Compound & Symmetry & System & Method & Remark & Result \\
\hline
Ta$_2$Rh$_2$In (001) & I4/mmm & thickness t = 8.4 Å & r²SCAN & - & theoretical band gap 0.0 eV \\
MgTi$_5$Ni$_6$ & Immm & - & MACE-MPA-0 (machine-learned potential) & - & shear modulus (Hill average) 32.70 GPa; Young's modulus (Hill average) 90.47 GPa; Poisson's ratio (Hill average) 0.383; longitudinal speed of sound in a polycrystal 5.302 km/s; transverse speed of sound in a polycrystal 2.306 km/s; elastic Debye temperature 322.8 K \\
thortveitite-type yttrium pyrosilicate & - & substitutional lanthanum on the yttrium site (La$_{Y}$), 1 of 6 replaced & HSE06 & doubtful: it includes the strain energy of another functional's geometry & substitution energy 0.4 eV \\
V$_2$W$_2$CN$_3$ & Fmm2 & neutral vacant vanadium site (Va$_{V}$), calculated in a cell of 24 atoms & r²SCAN & - & density of states within about 0.4 eV of the Fermi level 0.266 states/eV per atom \\
YAgCu & I4mm & - & r²SCAN & - & lattice constant a 3.577 Å; lattice constant c 9.103 Å; density 7.422 g/cm³; mean distance to the nearest neighbour 2.878 Å; shortest distance between two atoms 2.869 Å \\
Pb$_3$Sn$_2$S$_4$Se (100) & I4mm & thickness t = 8.3 Å & HSE06 & - & theoretical smallest direct gap 1.337 eV \\
B$_2$Al$_8$P$_2$Sb$_7$As & Pm & - & MACE-MPA-0 (machine-learned potential) & - & longitudinal speed of sound in a polycrystal 4.988 km/s; transverse speed of sound in a polycrystal 2.591 km/s; elastic Debye temperature 296.1 K \\
Pu2Ni2Sn & P4/mbm & - & HSE06 & not the ground state & density of states within about 0.2 eV of the Fermi level 0.500 states/eV per atom; spin polarisation near the Fermi level 39.70 %; largest spin moment on one atom 4.707 μB \\
indium vanadate & Cmcm & substitutional scandium on the vanadium site (Sc$_{V}$), 1 of 6 replaced & r2SCAN+rVV10 & - & net spin moment of the cell 2 μB; largest spin moment on one atom 0.824 μB \\
Mg$_2$PdIn & P4/mmm & - & RPA@r2SCAN & doubtful: the cell and its end members may not have kept one structure & energy of mixing from Pd3In and Mg3In in the Pm-3m structure -158.6 meV/atom \\
LaMnRuP$_2$ & I-4m2 & - & MACE-MPA-0 (machine-learned potential) & doubtful: it relaxed to a cell whose proportions differ from the given one's by over 8% & bulk modulus 89 GPa \\
Y$_3$Rh$_2$NiIn$_3$ (10-10) & P-62m & thickness t = 12.8 Å & r2SCAN+rVV10 & - & density of states within about 0.2 eV of the Fermi level 0.647 states/eV per atom \\
Ga$_4$BNP$_4$ (010) & Cm & thickness t = 5.4 Å & HSE06 & - & ionization energy 5.9 eV \\
MgPtIn & I4mm & - & BEEF-vdW & - & density of states within about 0.2 eV of the Fermi level 0.299 states/eV per atom; mean Fermi velocity 8.846 10⁵ m/s \\
CoPt$_3$ & Pm-3m & - & SCAN+rVV10 & - & theoretical band gap 0.0 eV \\
Sc$_3$Te$_4$ & P-1 & - & r²SCAN & - & density of states within about 0.4 eV of the Fermi level 0.461 states/eV per atom \\
Hf$_2$NiZnN (100) & P4/nmm & thickness t = 6.8 Å & PBEsol+DMFT & - & largest lasting moment of a d shell in the paramagnet 0.084 μB; largest instantaneous moment of a d shell 1.025 μB; mass enhancement of the quasiparticles 1.088 \\
Ti$_2$AlN MAX phase (10-10) & - & thickness t = 5.1 Å & r²SCAN & - & density of states within about 0.2 eV of the Fermi level 0.757 states/eV per atom \\
β-PbO2 & P42/mnm & Sc substituting for Pb, 1 in 8 & GAM & doubtful & substitution energy -4.4 eV \\
ordered Hf$_{0.5}$Zr$_{0.5}$Cu$_3$ & Pmm2 & neutral vacant zirconium site (Va$_{Zr}$), calculated in a cell of 32 atoms & HSEsol & - & density of states within about 0.4 eV of the Fermi level 0.391 states/eV per atom \\
CaNi$_4$Sb$_2$ (100) & P4$_2$/mnm & thickness t = 3.8 Å & PBEsol+DMFT & - & theoretical band gap 0.0 eV \\
SrTaIr & P4/nmm & - & HSE06 & doubtful: it includes the strain energy of another functional's geometry & energy of formation -0.4 eV/atom \\
LaNiCuGa (11-20) & R3m & thickness t = 8.4 Å & HSE12s & doubtful: it includes the strain energy of another functional's geometry & surface energy 1.2 J/m2 \\
Ca$_6$AuAg (100) & I4/mmm & thickness t = 7.8 Å & PBEsol & - & surface energy 0.6 J/m2 \\